DFT results

When polar orthorhombic (Pca21) Hf₀.₅Zr₀.₅O₂ with Mg on 6.25% of the cation sites and compensating vacancies on 3.12% of the O sites ((111) film at 0% biaxial strain, one quasi-random Hf15Zr15Mg2O62 cell, uniform polarization reversal with oxygen crossing the cation planes, through Pbcm) is calculated with r²SCAN (remark: not checked against measurements), the switching barrier is 170.5 meV per formula unit, the energy of the reversed state relative to the start, with the dopants left in place is 19.0 meV per formula unit and the spontaneous polarization (half the charge switched along c) is 70.0 μC/cm².
When Si on Ge's site next to a vacancy of Ge in rutile GeO2 (P42/mnm) (charge -2, spin 1, about C1 symmetry, nucleus: O with 2 Ge at 1.77 to 1.78 Å, 2.91 Å from the atom with the most spin) is calculated with r2SCAN on HSE06 geometries (remark: the sign means little, as η is near 1), the quadrupole coupling eQVzz/h of ¹⁷O is -6.49 MHz.
We ran ωB97M-V/C-PCM//B3LYP-D4 on water attack on the SiN_x model cluster SiF₃-NHSiF₃ in the aqueous phase with rupture of the Si–N bond (3 further explicit waters, in pure water, associative path) (remark: this method missed its lab check) and found that its Gibbs energy of the reactant complex relative to the separated reactants (25 °C) is 16.8 kJ/mol, its Gibbs energy of the first transition state relative to the separated reactants (Si-O forms, 25 °C) is 25.7 kJ/mol, its Gibbs energy of the first intermediate relative to the separated reactants (adduct, 25 °C) is -7.7 kJ/mol, its Gibbs energy of the second intermediate relative to the separated reactants (adduct, 25 °C) is -7.0 kJ/mol, its Gibbs energy of the third transition state relative to the separated reactants (2 H transfers, 25 °C) is 24.2 kJ/mol and its Gibbs energy of the third intermediate relative to the separated reactants (adduct, 25 °C) is -5.1 kJ/mol.
When a gold-on-vanadium substitution (Au_V) in trigonal V₂N (P3̄1m) (rich limits set by the pure elements or spontaneous vacancies, ignoring other compounds) is calculated with optB86b-vdW on r2SCAN geometries (remark: not checked against measurements), the solution energy (V-rich, Au from bulk Au) is 4.34 eV and the solution energy (N-rich, Au from bulk Au) is 2.69 eV.
When the band of the symmetric B-Cl stretch of Cl bonded to B (mixed with the skeletal bend at B bonded to two Cl and O; motion of the slab's own bonds; one mode per cell) at the reacting site after the step O-H* + BCl3 → O-BCl2* + HCl on α-cristobalite SiO₂(101) with a single-silanol density of 4.9 nm⁻² (1.6 nm² cell) is calculated with r2SCAN+rVV10 (remark: not checked against measurements; the product may have lower forms; less sure, as it couples to atoms that were held), the infrared intensity (per cell, field normal to the surface) is 36 km/mol.
We ran ωB97M-V/C-PCM//B3LYP-D4 on the aqueous cleavage of the Si-Cl bond of Si(SiH3)3-Cl (a cluster model of silicon after a halogen's etch) by OH⁻ (no further explicit waters, etchant at 1 mol/L, direct path with no adduct) (remark: this method missed its lab check; rough, as its top isn't a saddle; with so few waters the barrier may be far off) and found that its Gibbs energy barrier at 25 °C (largest rise from the reactants or any minimum reached first) is 21.5 kJ/mol and its log10 of the Eyring rate per bond in s⁻¹ (25 °C, 1 mol/L of etchant) is 9.0.
When a zirconium-on-hafnium substitution next to a nitrogen-on-oxygen substitution (Zr_Hf–N_O) in m-HfO₂ (charge +2, spin 1/2, on the O site with 3 Hf at a mean 2.08 Å, about C1 symmetry, nucleus: O with 1 Zr at 2.07 Å and 2 Hf at 2.08 to 2.15 Å, 2.62 Å from the atom with the most spin) is calculated with PBEsol on HSE06 geometries, the isotropic ¹⁷O hyperfine coupling a is -3.73 MHz, the axial ¹⁷O hyperfine coupling b (A∥ = a + 2b) is -6.61 MHz, the quadrupole coupling eQVzz/h of ¹⁷O is 0.57 MHz and the net spin on the atom (in its Voronoi cell) is 0.044 electrons.
We ran harmonic transition-state theory on rev-vdW-DF2 on the reaction AlI3* → AlI2* + I* on Al-terminated θ-CuAl2(001) precovered with 15.7 Al per nm² (1.46 nm² cell) (remark: this method missed its lab check on clean surfaces' barriers; may be too fast, as any rise to the separated fragments isn't counted) and found that its log10 of the reaction probability per collision from the gas (300 °C) is 0.0.